At the HSEsol level, an atomically thin sheet of HfSeTe shows an electron affinity χ of 4.70 eV.

At the PBE+D3 level, an atomically thin sheet of Al2SeS (remark: doubtful) shows an electron affinity χ of 3.99 eV.

According to DFT (r2SCAN), an atomically thin sheet of SnSiSSe3 (in-plane strain: +2.4%, biaxial) (remark: doubtful) has an electron affinity χ of 5.75 eV.

At the RPBE level, an atomically thin sheet of Bi2ScIn3Sb2Te12 (remark: doubtful) shows an electron affinity χ of 4.91 eV.